First-principles data

Fr2ZnCdI6 [P-3m1]
functional: DD-r2SCANH
theoretical band gap: 3.97 eV

ordered CaAl$_{0.5}$Ga$_{0.5}$SbO$_{5}$ [C2]
functional: DFT-LDA
remark: doubtful: it includes the strain energy of another functional's geometry
formation energy: -2.56 eV per atom

LaBrClI [Pm], strained +3.38% in shear between [100] and [010]
functional: DFT (PBEsol)
energy relative to the unstrained cell: 2.406 meV/atom
shear stress: 0.742 GPa

PbGe5 [P-4m2]
functional: DFT (r2SCAN)
remark: metallic, and in good metals electrons carry most of the heat; the lattice part leaves out scattering by electrons, so may be too high
lowest optical phonon at the zone centre (negative if imaginary): 27.54 cm⁻¹
mean lattice thermal conductivity at 300 K: 11.27 W/(m K)
lattice thermal conductivity across the c axis at 300 K: 13.96 W/(m K)
lattice thermal conductivity along the c axis at 300 K: 5.895 W/(m K)
mean lattice thermal conductivity at 300 K with a single isotope of each element: 11.97 W/(m K)